compound, space group, system, functional, remark, result
VRu3, Pm-3m, "(111) surface, 10.8 Å film", PBEsol, -, work function 4.90 eV
Pb5SSe3Te(100) surface, "I4mm, #107", t_film = 8.7 Å, BLYP, -, ionization energy 4.33 eV
scandium orthoaluminate perovskite, "Pnma, #62", "Sc-site Li, 1 out of 8", r2SCAN, "doubtful: the moment doesn't fit the electron count, so bands are partly filled on this k-mesh", net spin moment of the cell 1.868 μB; largest spin moment on one atom 0.415 μB
Co3PtNi2(11-20) surface, "P3m1, #156", t_film = 3.8 Å, HSEsol, "doubtful: the run may have ended in a false, metastable or unconverged electronic or spin state", density of states within about 0.2 eV of the Fermi level 0.173 states/eV per atom; spin polarisation near the Fermi level 56.14 %
CdIn4P4Se(11-20) surface, "R3m, #160", t_film = 6.3 Å, HSE06, -, computed band gap 1.38 eV
famatinite-type Cu3SbSe4, -, "Cu-site Ag (site 1 of 2), 1 out of 12", LDA, doubtful: it includes the strain energy of another functional's geometry, substitution energy 0.27 eV
SrMg2In9, P4/mmm, "neutral Sr-on-Mg antisite, 24-atom cell, from the pure elements", LDA, doubtful: it includes the strain energy of another functional's geometry, defect formation energy -1.34 eV
Zr2BiAs, "P63/mmc, #194", "Bi-site Sb, 1 out of 8", PBEsol, -, substitution energy -0.60 eV
SnGe4Si, "P1, #1", "neutral Ge antisite on the Si site (next to 2 Ge and 2 Sn), 24-atom supercell, elemental reference states", SCAN, doubtful: it includes the strain energy of another functional's geometry, defect formation energy -0.15 eV
Sr2Ca2FePtO8, Amm2, -, CHGNet 0.3.0 (machine-learned potential), -, volume 13.6 Å³/atom
Rh2Al5, P63/mmc, -, AM05, -, density of states within about 0.4 eV of the Fermi level 0.177 states/eV per atom
IrBiSe, "P213, #198", -, HSE12s+SOC, -, computed band gap 1.12 eV
CrAl3(0001) surface, "P63/mmc, #194", t_film = 9.1 Å, PBEsol, -, surface energy 1.16 J/m2
Hf2CoSb, "P21/m, #11", -, r2SCAN, -, volume 19.2 Å³/atom
Mg2HgZnS4, "P3m1, #156", -, HISS, -, computed widest gap near the Fermi level 2.574 eV; computed gap between filled and empty levels 2.574 eV
Gd2ZrO5, "Cmcm, #63", -, HSE06, -, computed band gap 5.34 eV
CaGa2SiN4(100) surface, "I-42m, #121", t_film = 4.9 Å, LDA, doubtful: it includes the strain energy of another functional's geometry, surface energy 2.34 J/m2
In2SnTe, "I-42d, #122", "Sn-site P, 1 out of 8", SevenNet-0 (machine-learned potential), -, substitution energy -0.20 eV
IrCo4Ag3, P3m1, "(11-20) surface, 4.0 Å film", PBEsol, -, density of states within about 0.2 eV of the Fermi level 0.893 states/eV per atom; largest spin moment on one atom 1.945 μB
AcOH(10-10) surface, "R-3m, #166", t_film = 7.2 Å, HSE06, -, computed band gap 3.40 eV
PdAgO2, "C2/m, #12", -, WC, doubtful: it includes the strain energy of another functional's geometry, energy of formation -0.36 eV/atom
ScPtGe(001) surface, "Pnma, #62", t_film = 14.8 Å, r2SCAN-L, -, work function 3.44 eV
CsZnAs(11-20) surface, "P-6m2, #187", t_film = 8.4 Å, HISS+SOC, -, computed band gap 1.98 eV
ZrNb2Si2C5, "P3m1, #156", "Si-site P (site 2 of 2), 1 out of 8", optB86b-vdW, doubtful: it includes the strain energy of another functional's geometry, substitution energy 1.06 eV